Calculated properties

According to r2SCAN meta-GGA, orthorhombic strontium bismuth titanate has a stiffness matrix element C11 of 138 GPa, a stiffness matrix element C12 of 73.0 GPa, a stiffness matrix element C13 of 47.4 GPa, a stiffness matrix element C22 of 223 GPa, a stiffness matrix element C23 of 17.9 GPa and a stiffness matrix element C33 of 162 GPa.

At the r2SCAN+rVV10 level, C8H4N8Tl2 (#15) shows a stiffness matrix element C46 of -3.1 GPa.

At the r2SCAN meta-GGA level, SrRu(PO4)2 (C2/m) shows a stiffness matrix element C11 of 115 GPa, a stiffness matrix element C12 of 53.1 GPa, a stiffness matrix element C13 of 32.8 GPa, a stiffness matrix element C22 of 223 GPa, a stiffness matrix element C23 of 81.9 GPa and a stiffness matrix element C33 of 121 GPa.

According to r2SCAN meta-GGA, MgInSn3 (Ama2) has a stiffness matrix element C44 of 12.4 GPa, a stiffness matrix element C55 of 4.6 GPa and a stiffness matrix element C66 of 12.8 GPa.

According to r2SCAN meta-GGA, Rh2AlSi (#63) has a stiffness matrix element C11 of 331 GPa, a stiffness matrix element C12 of 94.3 GPa, a stiffness matrix element C13 of 135 GPa, a stiffness matrix element C22 of 341 GPa, a stiffness matrix element C23 of 180 GPa and a stiffness matrix element C33 of 410 GPa.

According to r2SCAN+rVV10, BaP3 (#12) has a stiffness matrix element C46 of -2.1 GPa.

At the r2SCAN meta-GGA level, Rb3GaF6 (#2) shows a stiffness matrix element C45 of 6.2 GPa, a stiffness matrix element C46 of 1.0 GPa and a stiffness matrix element C56 of 6.8 GPa.

At the r2SCAN meta-GGA level, BaCuIrO5 (#2) shows a stiffness matrix element C45 of 5.4 GPa, a stiffness matrix element C46 of 2.5 GPa and a stiffness matrix element C56 of 8.1 GPa.

At the r2SCAN+rVV10 level, Sr2BiAlTe5 (#36) shows a stiffness matrix element C11 of 74.1 GPa, a stiffness matrix element C12 of 19.8 GPa, a stiffness matrix element C13 of 28.2 GPa, a stiffness matrix element C22 of 50.1 GPa, a stiffness matrix element C23 of 27.3 GPa and a stiffness matrix element C33 of 50.5 GPa.

According to r2SCAN+rVV10, CrNbSe4S (#11) has a stiffness matrix element C44 of 22.9 GPa, a stiffness matrix element C55 of 17.2 GPa, a stiffness matrix element C66 of 25.2 GPa, a stiffness matrix element C15 of -11.5 GPa, a stiffness matrix element C25 of -2.1 GPa and a stiffness matrix element C35 of -10.8 GPa.

According to r2SCAN+rVV10, C10H30N4NiO6 (P-1) has a stiffness matrix element C11 of 34.8 GPa, a stiffness matrix element C12 of 9.5 GPa, a stiffness matrix element C13 of 6.4 GPa, a stiffness matrix element C22 of 23.4 GPa, a stiffness matrix element C23 of 11.2 GPa and a stiffness matrix element C33 of 27.1 GPa.

According to r2SCAN meta-GGA, Mg4RuPtGe2 (P-6m2) has a stiffness matrix element C11 of 217 GPa, a stiffness matrix element C12 of 111 GPa, a stiffness matrix element C13 of 39.6 GPa, a stiffness matrix element C33 of 134 GPa and a stiffness matrix element C44 of 57.0 GPa.

According to r2SCAN meta-GGA, KInW2O8 (potassium indium tungstate) (#164) has a stiffness matrix element C11 of 90.9 GPa, a stiffness matrix element C12 of 43.8 GPa, a stiffness matrix element C13 of 16.7 GPa, a stiffness matrix element C33 of 38.6 GPa, a stiffness matrix element C44 of 13.3 GPa and a stiffness matrix element C14 of 2.5 GPa.

According to r2SCAN meta-GGA, BaRh12Si6 (#166) has a stiffness matrix element C11 of 272 GPa, a stiffness matrix element C12 of 125 GPa, a stiffness matrix element C13 of 100 GPa, a stiffness matrix element C33 of 281 GPa, a stiffness matrix element C44 of 56.1 GPa and a stiffness matrix element C14 of -22.6 GPa.

At the r2SCAN meta-GGA level, Pd2Pt3B2 (#12) shows a stiffness matrix element C44 of 39.8 GPa, a stiffness matrix element C55 of 46.5 GPa, a stiffness matrix element C66 of 37.4 GPa, a stiffness matrix element C15 of -4.3 GPa, a stiffness matrix element C25 of -2.6 GPa and a stiffness matrix element C35 of -8.3 GPa.

At the r2SCAN meta-GGA level, Ta2Pd3 (I4/mmm) shows a stiffness matrix element C11 of 338 GPa, a stiffness matrix element C12 of 113 GPa, a stiffness matrix element C13 of 166 GPa, a stiffness matrix element C33 of 293 GPa, a stiffness matrix element C44 of 104 GPa and a stiffness matrix element C66 of 28.7 GPa.